First-principles data

PtMn₅ (P-62m), on the lattice of Mn5Ni / HSE06 / calculated band gap 0.0 eV
Ir₃FeHf₂ (Cmmm), +1.5% uniaxial strain along [001] / SevenNet-l3i5 (machine-learned potential) / volume 16 Å³/atom
KAuPSe3 (C2/m), +2.4% uniaxial strain along [100] / HSE06 / volume 29 Å³/atom
CdAgCuSiSe₂Te₂ (Aem2) / PBEsol / formation energy -0.2 eV/atom
Al₅P₄As (R-3m) / PBEsol / density of states within about 0.2 eV of the Fermi level 0.310 states/eV per atom
Au₃V (Pm-3m) / SOGGA / bulk modulus 171 GPa
Ti6TaAl5 (P2/m) / r2SCAN / density of states within about 0.4 eV of the Fermi level 0.770 states/eV per atom
AlCu₂Co₂Ni (Imm2), on the lattice of IrCo2Cu2Al / PBEsol / density of states within about 0.2 eV of the Fermi level 0.901 states/eV per atom / spin polarisation near the Fermi level -52.71 % / largest spin moment on one atom 1.528 μB